Simulation summary

Q: What does r²SCAN+rVV10 give for a single Cu adatom on Ta(100)?
A: The minimum adatom–Ta distance at the TS of the lowest-barrier hop is 2.56 angstrom, the hTS of the easiest hop (zero at the clean surface's outermost atom) is 2.07 angstrom, the q_Bader(TS), lowest-barrier hop is -0.50 e and the abs(ms) of the adatom from Hirshfeld partitioning, saddle point of the lowest-barrier hop is 0.00 Bohr magnetons.